Computed values

1. hydroxylated α-cristobalite SiO2(101) with 4.9 single silanols per nm², reaction O-SiH3* + N2O → O-SiH2(OH)* + N2 (oxidant's insertion; following O-H* + SiH3(NiPr2) → O-SiH3* + HNiPr2; the grafted Si is bonded to one O of the surface), slab model with a 1.63 nm² lateral cell: rev-vdW-DF2//r2SCAN+rVV10 (remark: not checked against measurements) binding energy before reaction (negative if bound) -0.24 eV, reaction energy from separated reactants to separated products -3.78 eV, reaction energy for the lowest-energy site found, between separated reactants and separated products -4.04 eV, energy change from separated reactants to products still adsorbed on the surface -3.92 eV, energy required to desorb the gaseous product 0.13 eV